DFT results

We ran r2SCAN meta-GGA on Co substituting for Pt (site 1 of 2) in Ti6Pt7Al16 [Fm-3m] (1 in 7) and found that its density of states within about 0.4 eV of the Fermi level is 0.320 states/eV per atom.
When Ba$_{3}$ScNb$_{2}$O$_{9}$ [#164] is calculated with HSE06 hybrid DFT, the density of states within about 0.4 eV of the Fermi level is 0.198 states/eV per atom.